compound  space group  case  theory  remark  E_form [eV]
trigonal LuPdSn  P31m  neutral interstitial lutetium (Lu_i), vs. pure elements, 27 atoms/cell  r2SCAN meta-GGA  doubtful  4.24
triclinic YCu3P2  P-1  neutral missing yttrium atom (v_Y), vs. pure elements, 24 atoms/cell  r2SCAN meta-GGA  doubtful: this method may have relaxed the cell to another structure than the given one  4.45
triclinic Sn3Ge9Si2  P1  neutral missing germanium atom (v_Ge) (site 2 of 9), vs. pure elements, 28 atoms/cell  rev-vdW-DF2  doubtful: it includes the strain energy of another functional's geometry  1.25
Ti4N2PSb  P-6m2  neutral Sb vacancy, 32-atom cell, from the pure elements  TM  doubtful: it includes the strain energy of another functional's geometry  1.66
Ta2Se  -  neutral missing tantalum atom (v_Ta) (14-fold site) in a sheet, 54-atom cell, Se-rich growth conditions  r2SCAN+SOC  doubtful: it includes the strain energy of another functional's geometry  2.42
monoclinic In6P2AsSb3  Pm  neutral missing antimony atom (v_Sb) (site 3 of 3), vs. pure elements, 24 atoms/cell  HSE06 hybrid DFT  doubtful: it includes the strain energy of another functional's geometry  2.34
trigonal CaBi2O6  P-31m  neutral missing oxygen atom (v_O), vs. pure elements, 27 atoms/cell  SevenNet-0+D3(BJ) (machine-learned potential)  -  1.63
orthorhombic ordered MgS0.25Te0.75  Pmm2  neutral missing tellurium atom (v_Te) (site 1 of 2), vs. pure elements, 32 atoms/cell  DFT-LDA  -  3.40
tetragonal MgPt6Al  P4/mmm  neutral missing platinum atom (v_Pt) (next to 4 Mg and 8 Pt), vs. pure elements, 32 atoms/cell  DFT (PBEsol)  -  2.12
trigonal ZrMoN2  P31m  neutral zirconium antisite on the molybdenum site (Zr_Mo) (6-fold site), vs. pure elements, 36 atoms/cell  HSE06 hybrid DFT  doubtful: it includes the strain energy of another functional's geometry  -2.70
cubic Rb3CoH6  Fm-3m  neutral interstitial rubidium (Rb_i), vs. pure elements, 40 atoms/cell  r2SCAN meta-GGA  doubtful: it includes the strain energy of another functional's geometry  4.95
tetragonal SrAuZnSi2  I-4m2  neutral missing gold atom (v_Au), vs. pure elements, 25 atoms/cell  r2SCAN meta-GGA  -  1.46
tetragonal YScRhPt  P4mm  neutral yttrium antisite on the scandium site (Y_Sc), vs. pure elements, 32 atoms/cell  SevenNet-0 (machine-learned potential)  -  0.45
triclinic Pb7STe6  P-1  neutral missing lead atom (v_Pb) (site 1 of 4), vs. pure elements, 28 atoms/cell  rev-vdW-DF2  doubtful: it includes the strain energy of another functional's geometry  2.16
GaAl7As4Sb4  R3  neutral Al vacancy (site 2 of 3), 32-atom cell, from the pure elements  DFT (PBEsol)  -  1.71
orthorhombic ordered In0.5Ga0.5As0.375Sb0.625  Pmm2  neutral interstitial arsenic (As_i), vs. pure elements, 32 atoms/cell  r2SCAN meta-GGA  -  2.35
Nb2Pt3S8Se2  P-3m1  neutral Pt vacancy (next to 6 Se), 45-atom cell, from the pure elements  HSE06+D3(BJ)  doubtful: it includes the strain energy of another functional's geometry  3.05
triclinic MgMnVP2O8F2  P-1  neutral missing phosphorus atom (Va_P), vs. pure elements, 30 atoms/cell  r2SCAN meta-GGA  doubtful  8.94
LaCu6Si2  P4/mmm  neutral Cu vacancy (8-fold site), 36-atom cell, from the pure elements  DFT (PBEsol)  -  0.87
tetragonal Mg2AgGeTe4  I-42m  neutral missing silver atom (v_Ag), vs. pure elements, 32 atoms/cell  r2SCAN meta-GGA  -  -0.04
tetragonal ScPdAuAg  I-4m2  neutral hydrogen interstitial (H_i), vs. pure elements, 32 atoms/cell  r2SCAN+SOC  doubtful: it includes the strain energy of another functional's geometry  0.12
tetragonal Nb6NiCu  I4/mmm  neutral missing copper atom (v_Cu), vs. pure elements, 32 atoms/cell  MACE-MPA-0 (machine-learned potential)  -  1.58
orthorhombic Ti6InBi  Amm2  neutral missing titanium atom (v_Ti) (site 2 of 4), vs. pure elements, 32 atoms/cell  PET-OMAD-S (machine-learned potential)  -  1.57
monoclinic La3Rh4Ga2  C2/m  neutral interstitial lanthanum (La_i), vs. pure elements, 27 atoms/cell  MACE-MPA-0 (machine-learned potential)  -  1.75